DFT results

We ran OFR2 on wurtzite HgSe [P63mc] and found that its ΔE_f is -0.22 eV atom⁻¹. In experiments on HgSe (sphalerite, F-43m), the formation enthalpy is -58.6 kJ/mol, or -0.304 eV/atom.